KNiRhCl6 [P312, trigonal], neutral Cl self-interstitial (Cl_i), simulation box of 27 atoms
functional: PBEsol+DMFT
largest lasting magnetic moment of any d shell in the paramagnetic regime: 1.866 μ_B
largest unscreened (instantaneous) d-shell local moment: 1.902 μ_B

IrSb2 [P21/c, monoclinic], (010) slab, slab thickness = 13.1 Å
functional: SCAN+rVV10
ionization potential (IP): 4.85 eV

HfTiIr4Ga2 [Cmmm]
functional: HSE06
E_f: -0.99 eV/atom

RbTmO2 [R-3m, rhombohedral]
functional: PBEsol
magnetic moment: 0.50 μB/atom

TiPt6Ga [P4/mmm, tetragonal], Au-for-Pt substitution (AuPt) (next to 2 Ga, 8 Pt and 2 Ti), 1/24 substitution
functional: HSE06
DOS within ~0.4 eV of EF: 0.352 states/eV per atom

WMo2Cr [P4mm, tetragonal], (110) slab, slab thickness = 8.7 Å
functional: r2SCAN
surface energy per unit area: 3.15 J m⁻²

NbW2Mo4 [I4mm, tetragonal], (100) slab, slab thickness = 4.7 Å
functional: PBEsol
E_vac − EF: 4.05 eV

Sc2InN3 [Pmmn, orthorhombic], (010) slab, slab thickness = 9.1 Å
functional: WC
conduction band minimum below the vacuum level: 2.78 eV

La2Ni2O5 [P42/m, tetragonal]
functional: HSE06
E_f: -2.50 eV/atom

CdHgTe2 [P21/c], neutral Hg-on-Cd antisite, 32-atom cell
functional: DSH
computed largest energy gap near the Fermi level: 1.400 eV
computed E_LUMO − E_HOMO: 1.400 eV

Cs3TeO4F [P-43m, cubic]
functional: r2SCAN+D3(BJ)
computed largest energy gap near the Fermi level: 3.846 eV
computed E_LUMO − E_HOMO: 3.846 eV

ScPS4, freestanding sheet
functional: r2SCAN+rVV10
computed largest energy gap near the Fermi level: 2.266 eV
computed E_LUMO − E_HOMO: 2.266 eV